First-principles data

MACE-MPA-0 (machine-learned potential) predicts that PtTeSe [P3m1] (remark: doubtful: it includes the strain energy of another functional's geometry) has an E_form of -0.39 eV/atom. DFT (LDA) gives the cobalt nickel silicide Co2NiSi6 [P-3m1, #164] (-3.6% biaxial strain in the (0001) plane) an average DOS within approximately ±0.2 eV of the Fermi level of 0.236 states/eV per atom.